First-principles data

DFT (LDA) predicts that wurtzite Al0.75Sc0.25N with Ga on 16.7% of the cation sites ((0001) film at +3% biaxial strain, one quasi-random Al28Sc12Ga8N48 cell, single domain) (remark: the same calculation in r2SCAN+rVV10 missed its lab check) has a piezoelectric charge constant d33,f of a clamped film, perpendicular to the film plane of 18.32 pm/V.